Ru-substituting Cl at the [001] symmetric tilt Σ5 (210) grain boundary in CsCl-type RuAl (energetically preferred site, 1.19 nm² of boundary area per solute atom) was studied in r²SCAN, where its shortest Cl-Ru distance from the solute equals 2.33 Å, its shortest Cl-Al distance from the solute equals 2.65 Å, its Bader charge of the Cl solute equals -0.62 e and its Voronoi volume of the Cl solute equals 14.6 Å³. substitutional Cl on Al sites at the RuAl(110)/TaN(0001) interface (WC-type TaN, Ta-terminated) (lowest-energy site, one solute atom per 1.51 nm², 6:10 surface unit cell match, twist angle 24.7°, TaN strain 1.6% and -0.5%) was studied in r²SCAN (remark: an idealized interface, with no sites tried inside the TaN), where its shortest Cl-Ru distance from the solute equals 2.28 Å, its shortest Cl-Ta distance from the solute equals 2.55 Å, its shortest Cl-Al distance from the solute equals 2.77 Å, its Bader charge of the Cl solute equals -0.68 e and its Voronoi volume of the Cl solute equals 13.4 Å³.